DFT results

When trigonal AuLi2Mg3 in P-3m1 is calculated with PBE (remark: doubtful: it includes the strain energy of another functional's geometry), the energy of mixing from MgAu and MgLi in the Pm-3m structure is -82.52 meV/atom.